According to ωB97M-V/SMD//B3LYP-D4, the aqueous oxidation of the Si-P bond of SiH2(OH)-PH2 (a cluster model of phosphorus-doped silicon) by peracetic acid with HF (stepwise oxidation by 1 molar preassociated etchant with 3 added explicit waters) (remark: this method missed its lab check; a lower path may exist) has a ΔG‡(25 °C, largest rise from reactants or any earlier minimum) of 89.7 kJ/mol and a lg(k/s⁻¹) per bond from Eyring theory at 25 °C and c(preassociated etchant) = 1 mol/L of -2.9.